First-principles data

amorphous InGaZnO4 (cooled at 270 K/ps), Zn atom (neighbours O at 1.95, 2.07, 2.09 and 2.11 Å; nearest metal Zn at 2.75 Å; 2.35 Å from the defect) at an O vacancy (charge +1; the missing O was bonded to 2 In, 1 Ga and 1 Zn; nearest metals In at 1.9 Å, Zn at 2.3 Å, In at 2.8 Å, Ga at 3.3 Å and Ga at 3.4 Å) | HSE06 on r²SCAN geometries (remark: not checked against measurements; a learned potential made the glass; it may ionize in a larger cell; the isotropic part lacks core polarization; this form is never the stable one in HSE06) | isotropic ⁶⁷Zn hyperfine coupling 44.5 MHz | principal ⁶⁷Zn hyperfine value (smallest in size) 41.8 MHz | principal ⁶⁷Zn hyperfine value (middle in size) 42.6 MHz | principal ⁶⁷Zn hyperfine value (largest in size) 49.1 MHz